Computed values

rev-vdW-DF2+SOC run on MnIr₃O₈ (space group R-3m), -1% uniaxial strain parallel to [11-20] finished: density of states within about 0.4 eV of the Fermi level = 0.582 states/eV per atom, largest spin moment on one atom = 2.808 μB, largest orbital moment on one atom, in size = 0.054 μB
B3LYP run on SrRuFeO6 (space group P-31c) finished: calculated band gap = 1.80 eV
r2SCAN run on CdSc2Zr (space group P4/mmm) finished: volume = 22.9 Å³ per atom
r2SCAN run on AuIn₅S₄Se₄ (space group P-42m) (remark: without LO-TO splitting) finished: highest zone-center phonon frequency = 341 cm⁻¹
r2SCAN+D3(BJ) run on InGaAlTe₃ (space group Cm), (001)-plane biaxial strain: +1.6% finished: mean electron effective mass = 0.26 electron masses
rVV10 run on C₁₂H₁₂Br₂Cl₂AuN₂ (space group P-1) finished: density of states within about 0.4 eV of the Fermi level = 0.091 states/eV per atom
HSE06 run on AuBiTe (space group C2/c) finished: calculated smallest direct gap = 0.827 eV
r2SCAN run on chromium(II) oxide (CrO) (space group P4₂/mmc), -2.4% equibiaxial strain in (001), other strain components zero (remark: doubtful) finished: hole mass (harmonic mean over directions) = 3.447 m_e
GLLB-SC run on Ca₄Cd₂As₂BiSb (space group Cm) finished: calculated smallest direct gap = 1.056 eV
v2-sregTM run on AgNi (space group P4/mmm) finished: density of states within about 0.2 eV of the Fermi level = 1.078 states/eV per atom, mean Fermi velocity = 3.181 10⁵ m/s, spin polarisation near the Fermi level = -63.50 %, largest spin moment on one atom = 0.357 μB
PBEsol run on RbZnCrF6 (space group P312) finished: density = 3.602 g/cm³, mean distance to the nearest neighbour = 2.026 Å, lattice constant a = 5.292 Å, lattice constant c = 6.022 Å, mean distance from the Zn site to its 6 nearest neighbours = 2.048 Å
r2SCAN run on BaBiSe₂F (space group P4/nmm), uniaxial ε_[110] = +1.5%, ε_⊥ = 0 finished: energy relative to the unstrained cell = 1.639 meV/atom, uniaxial stress, positive in tension = 1.449 GPa